compound & symmetry & system & method & IP [eV] \\
\hline
BaAuSeF & Cmme & (111) surface, terminated by half a layer of Au over Se, from the bulk band edges & HSE06 & 5.5 \\